formula, space group, system, method, result, expt.
YIrIn5(100), P4/mmm, terminated by half a plane of In over YIrIn2, r²SCAN, work function 4.2 eV, -
corundum-type In2O3, R-3c, "(10-11) surface, ending in O over In, from the bulk band edges", HSE06, ionization energy 8.0 eV, In2O3 (Ia-3): ionisation energy = 8.15 eV
CaSn(AsO4)2(001), C2/m, "terminated by half a plane of Ca over O, from the bulk band edges", HSE06, electron affinity 2.2 eV, -
YCu4Al8, I4/mmm, "V_Y^{0}, Y-rich", r²SCAN, defect formation energy 2.5 eV, -